Computed values

r²SCAN on HSE06 geometries run on cubic diamond (carbon), Na(C), charge 0, spin 3/2, about Td symmetry, nucleus: C with 4 C at 1.54 to 1.55 Å, 2.54 Å from the atom with the most spin, mean of 12 alike (remark: in a test radical the isotropic part was over 25% off the all-electron value) finished: isotropic HFCC for ¹³C = 4.13 MHz, ¹³C anisotropic hyperfine parameter b (A∥ = a + 2b) = -0.45 MHz
PBEsol on HSE06 geometries run on 4H-silicon carbide, Be(Si)-Mg(Si) associate, 4H polytype, charge 0, spin 1, on the hexagonal site of Si and the hexagonal site of Si, about C1 symmetry, nucleus: C with 3 Si at 1.85 to 1.86 Å and 1 Mg at 2.16 Å, 3.39 Å from the atom with the most spin (remark: may be spin-contaminated) finished: isotropic HFCC for ¹³C = 11.9 MHz, ¹³C anisotropic hyperfine parameter b (A∥ = a + 2b) = 11.9 MHz, net spin within the atom's Voronoi cell = 0.269 electrons